Calculated properties

Compound; Symmetry; System; Functional; Calculated smallest valence-to-conduction band gap at the same k-point [eV]; lab value
rhombohedral aluminum selenide; R3; +2.25% biaxial strain in the (0001) plane; PBE0@PBE; 2.538; unstrained Al2Se3 (wurtzite, P63mc): band gap 3.1 eV (298 K)
cubic carbon; Fd-3m; -; GW (G₀W₀@PBE); 7.388; smallest direct gap 7.3 eV (diamond, 298 K)